DFT results

- BaBiBS4 (space group C2/m): r2SCAN meta-GGA hole effective mass along the b axis 0.56 m0, hole effective mass at 33° from the a axis 1.1 m0, effective mass of holes at 33° to the ab-plane normal 8.2 m0
- LiVOF4 (space group P21/c): HSE06 hybrid DFT computed band-gap energy 5.31 eV
- CaPd7Sb2 (space group I4/mmm): r2SCAN meta-GGA (remark: metallic, and in good metals electrons carry most of the heat) Pugh's ratio B/G 3.93, longitudinal sound velocity vL 4.19 km s⁻¹, transverse sound velocity 1.82 km s⁻¹, vm 2.06 km s⁻¹, ΘD 232 K, minimal lattice thermal conductivity (k_min) 0.63 W/(m K)
- CaZnOSe (space group Cmc21): r2SCAN shifted to the HSE06 gap refractive index na at 589 nm 2.33, refractive index along the b axis at 589 nm 2.20, refractive index nc at 589 nm 2.19
- Ti12Sb3Te (space group Pmmm): r2SCAN meta-GGA mean Bader atomic volume of titanium 14.1 Å^3, mean Bader atomic volume of antimony 28.7 Å^3, mean Bader atomic volume of tellurium 28.4 Å^3
- C8H2Cu2N12O (space group C2/c): r2SCAN+rVV10 2p orbital population per N atom (occupied states) 3.5, centroid of the occupied N 2p PDOS (E_VBM = 0) -4.06 eV, 1s orbital population per H atom (occupied states) 0.4, centroid of the occupied H 1s PDOS (E_VBM = 0) -7.72 eV
- ScZrFeSi2 (space group C2/m): r2SCAN meta-GGA (remark: metallic, and in good metals electrons carry most of the heat) Pugh's ratio B/G 1.47, longitudinal sound velocity vL 6.96 km s⁻¹, transverse sound velocity 4.15 km s⁻¹, vm 4.59 km s⁻¹, ΘD 538 K, minimal lattice thermal conductivity (k_min) 1.3 W/(m K)
- Ca2PdSb2 (space group C2/m): r2SCAN+rVV10 computed Eg (with SOC) 0.00 eV